Within r2SCAN, Be migration by the interstitial mechanism in ZrB2 (space group P6/mmm) is found to have a Bader charge on Be at the saddle point of 1.23 e, a μ(Be) at the transition state of 0 μB, a defect relaxation volume in the saddle-point configuration of 9.7 Å3, a closest Be-B contact in the saddle-point configuration of 1.78 Å and a closest Be-Zr contact in the saddle-point configuration of 2.03 Å.
Within r2SCAN, Be migration by the interstitial mechanism in Ta2C (space group P-3m1) is found to have a Bader charge of Be in the lowest-energy configuration of -0.20 e, a local magnetic moment on Be in the most stable configuration of 0 μB, a relaxation volume Ω$_{rel}$ of the lowest-energy state of 8.4 Å3, a shortest Be–Ta interatomic distance in the most stable configuration of 2.26 Å and a shortest Be–C interatomic distance in the most stable configuration of 2.50 Å.